First-principles data

## hcp Hf (10-11)
r²SCAN results
vacuum work function: 4.0 eV
measured: Hf (P63/mmc): work function 3.53 eV (thermal work function, thermionic)

## Co3Ga2Ge (100) (Cmmm), no spin
r²SCAN results
vacuum work function: 4.8 eV

## Nb4Re (10-17) (R-3m)
r²SCAN results
vacuum work function: 3.7 eV

## HfZrIr (311) (Fmmm)
r²SCAN results
vacuum work function: 4.0 eV